Calculated properties

## a 5-atom Ru cluster on bare RuO2(110), lowest heaped or upright form
DFT-PBEsol results
remark: the slab's magnetism may be an artefact
shortest Ru-Ru internuclear distance in the cluster: 2.23 Å
shortest distance to a surface O atom: 1.91 Å
total Bader charge of the cluster: 1.89 e
Hirshfeld net spin population N↑ − N↓ of the cluster: 0.9 μB
adhesion energy relative to the free cluster frozen in its supported geometry (positive = bound): 11.26 eV

## a 4-atom Ru cluster on β-Si3N4(10-10) with 4.5 NH2 and 4.5 NH per nm², lowest heaped or upright form
r2SCAN+rVV10 results
remark: may include a change of the surface itself
shortest Ru-Ru internuclear distance in the cluster: 2.22 Å
shortest distance to a surface N atom: 2.17 Å
total Bader charge of the cluster: -0.11 e
Hirshfeld net spin population N↑ − N↓ of the cluster: 0.2 μB
adhesion energy relative to the free cluster frozen in its supported geometry (positive = bound): 3.95 eV

## a 5-atom Ru cluster on monolayer 1T-SnS2, lowest heaped or upright form
r2SCAN+rVV10 results
shortest Ru-Ru internuclear distance in the cluster: 2.43 Å
shortest distance to a surface S atom: 2.19 Å
total Bader charge of the cluster: 1.14 e
Hirshfeld net spin population N↑ − N↓ of the cluster: 2.2 μB
adhesion energy relative to the free cluster frozen in its supported geometry (positive = bound): 10.61 eV

## Ru_3 on TiN(111):O, with O in all sites of the next N layer, minimum-energy surface-parallel geometry
r2SCAN+rVV10 results
remark: its magnetic state differs between methods; an idealized termination
shortest Ru-Ru internuclear distance in the cluster: 2.39 Å
shortest distance to a surface O atom: 2.11 Å
total Bader charge of the cluster: 1.13 e
Hirshfeld net spin population N↑ − N↓ of the cluster: 8.1 μB
adhesion energy relative to the free cluster frozen in its supported geometry (positive = bound): 3.23 eV

## Ru cluster with 6 atoms on Pt(111), minimum-energy surface-parallel geometry
r2SCAN+rVV10 results
remark: the program warned about an electronic state
shortest Ru-Ru internuclear distance in the cluster: 2.48 Å
shortest distance to a surface Pt atom: 2.56 Å
total Bader charge of the cluster: 1.46 e
Hirshfeld net spin population N↑ − N↓ of the cluster: 1.4 μB
adhesion energy relative to the free cluster frozen in its supported geometry (positive = bound): 16.95 eV

## a 3-atom Ru cluster on monolayer 1T-PtSe2, lowest heaped or upright form
r2SCAN+rVV10 results
shortest Ru-Ru internuclear distance in the cluster: 2.35 Å
shortest distance to a surface Se atom: 2.31 Å
total Bader charge of the cluster: 0.51 e
Hirshfeld net spin population N↑ − N↓ of the cluster: 3.3 μB
adhesion energy relative to the free cluster frozen in its supported geometry (positive = bound): 4.26 eV

## Ru_3/ML-WS2 (ML = monolayer), lowest-energy 3D or upright configuration
r2SCAN+rVV10 results
shortest Ru-Ru internuclear distance in the cluster: 2.41 Å
shortest distance to a surface S atom: 2.15 Å
total Bader charge of the cluster: 0.58 e
Hirshfeld net spin population N↑ − N↓ of the cluster: 3.5 μB
adhesion energy relative to the free cluster frozen in its supported geometry (positive = bound): 3.71 eV

## a 3-atom Ru cluster on α-cristobalite SiO2(101) with 4.9 F per nm², lowest heaped or upright form
r2SCAN+rVV10 results
shortest Ru-Ru internuclear distance in the cluster: 2.20 Å
shortest distance to a surface O atom: 2.19 Å
total Bader charge of the cluster: 0.38 e
Hirshfeld net spin population N↑ − N↓ of the cluster: 5.9 μB
adhesion energy relative to the free cluster frozen in its supported geometry (positive = bound): 1.36 eV